DFT results

hydroxylated α-Al₂O₃(0001) surface with 15.3 bridging OH groups per nm², band of the O-H stretch of OH bonded to two Al (the higher in wavenumber of 2 such; 3 modes per cell) at the reacting site before the step O-H* + SiMe3(NMe2) → O-SiMe3* + HNMe2, simulation cell of 1.4 nm²
functional: rev-vdW-DF2
bond length averaged over the stretching bonds: 0.968 Å

OH-terminated α-cristobalite SiO₂(101) with 4.9 single Si-OH groups per nm², band of the symmetric Mo-Cl stretch of Cl bonded to Mo (one mode per cell) at the reacting site before the step O-MoCl4* + H2O → O-MoCl3(OH)* + HCl (earlier: MoCl5 binds at O-H and loses Cl as HCl), simulation cell of 1.6 nm²
functional: rev-vdW-DF2
bond length averaged over the stretching bonds: 2.259 Å